HSE06 (partly with r²SCAN force constants) + T-matrix and Boltzmann transport predicts that substitutional bromine on the carbon site (Br_C) in 4H-silicon carbide (4H structure, h site of the C sublattice, defect charge +3, 1 × 10^20 defects per cm³, scattering by free carriers omitted) (remark: the same calculation in r2SCAN missed its lab check on dopants that give free carriers; from a small supercell, whose images affect the defect strongly) has a mean inverse phonon lifetime at 2 THz from the defect mass difference alone of 0.49 ns⁻¹, a mean inverse phonon lifetime at 3 THz from the defect mass difference alone of 3.2 ns⁻¹, a mean inverse phonon lifetime at 4 THz from the defect mass difference alone of 16 ns⁻¹, a mean inverse phonon lifetime at 6 THz from the defect mass difference alone of 250 ns⁻¹, a mean inverse phonon lifetime at 8 THz from the defect mass difference alone of 110 ns⁻¹ and a mean inverse phonon lifetime at 12 THz from the defect mass difference alone of 64 ns⁻¹.